DFT results

We ran GGA-PBEsol on ordered Ga0.5Al0.5N (R3m) (R3m ordering, 12% unlike pairs) and found that its total energy with respect to the R3m configuration with 38% unlike-atom pairs is 0.892 meV per atom.